DFT results

Formula & Space group & Case & Method & F–Si separation averaged over 2 neighbours of the defect's fluorine atom (96-site supercell, single-k-point sampling) [Å] \\
\hline
4H-SiC & P63mc & F on C's site next to a vacancy of C, 4H polytype, charge +2, C1 symmetry & HSE06 at r2SCAN's lattice & 1.907 \\